Calculated properties

Task: estimate the r²SCAN+rVV10 result for CaSb<sub>2</sub>S<sub>4</sub> in C2.
Answer: Sb–S nearest-neighbor distance 2.42 Å and Ca–S nearest-neighbor distance 2.82 Å

Q: What does r2SCAN give for AgAl<sub>2</sub> in P4/nmm?
A: The lightness in the CIE L*a*b* color space is 94, the CIE a* is -1, the CIE 1976 b* coordinate is -2 and the CIE 1976 a,b chroma is 3.

Task: estimate the r2SCAN result for Ti<sub>2</sub>Ta<sub>3</sub>Mo<sub>4</sub> in P-3m1.
Answer: electronic density of states N(E<sub>F</sub>) with SO coupling 1.05 per eV per atom

Q: What does r2SCAN give for BaRhPdIn<sub>2</sub> in P4/nmm?
A: The reflectance (λ = 450 nm) is 49 %, the reflectance (λ = 550 nm) is 62 %, the reflectance (λ = 633 nm) is 63 % and the reflectance (λ = 650 nm) is 63 %.

Task: estimate the r2SCAN result for Li<sub>6</sub>ReO<sub>6</sub> in P-1.
Answer: cell volume per atom 9.3 Å^3/atom

Q: What does r2SCAN give for Pb<sub>2</sub>Ir<sub>2</sub>O<sub>7</sub> in Fd-3m?
A: The Pb 6s electron count per atom (filled states) is 1.5, the lead 6s band centre (filled states only, valence band top at zero) is -6.80 eV, the Pb 6p electron count per atom (filled states) is 0.9, the lead 6p band centre (filled states only, valence band top at zero) is -4.64 eV, the Ir 5d electron count per atom (filled states) is 6.7 and the iridium 5d band centre (filled states only, valence band top at zero) is -3.31 eV.

Q: What does r2SCAN give for Pd<sub>4</sub>Cu<sub>2</sub>Ga in P1?
A: The smallest copper–copper separation d<sub>min</sub> is 2.50 Å, the Pd–Ga nearest-neighbor distance is 2.54 Å, the Pd–Cu nearest-neighbor distance is 2.57 Å and the smallest palladium–palladium separation d<sub>min</sub> is 2.66 Å.

Task: estimate the r2SCAN result for RuPdCuGe in F-43m.
Answer: electronic density of states at the Fermi level N(E<sub>F</sub>) 0.42 per eV per atom